{"compound": "NbWSe2S2", "space_group": "Pm", "method": "DFT (LDA)", "remark": "doubtful: it includes the strain energy of another functional's geometry", "mixing energy relative to NbWS₄ and NbWSe₄ in the Pm structure [meV per atom]": 2.533}